Computed values

copper rhodium titanium oxide (Cu₂RhTiO₆) (P2₁); r2SCAN; volume 10 Å³ per atom
lutetium molybdenum germanide (LuMoGe) (Amm2); r2SCAN; volume 19 Å³ per atom
brownmillerite-type Ca₂Al₂O₅; HSE06; calculated least direct gap 5.31 eV
MgTi2V2N5 (C2/m); r2SCAN; volume 9 Å³ per atom
SrLa2MnO6 (P21); r2SCAN+U; density 5.85 g/cm³
intermetallic NbMn₃Ir₅ (R3), double counting: fixed, kelvin: 600; r2SCAN+DMFT at 600 K with a fixed double counting, paramagnetic; paramagnet's gap by DMFT 0.0 eV; largest instantaneous local moment along one axis by DMFT 3.19 μB
Cs₉(CN)₂I₇ (C2/m); SCAN; net magnetic moment 0.0 μB per atom
YFeScCrN₄ (P2₁2₁2); r2SCAN; formation energy -1.2 eV per atom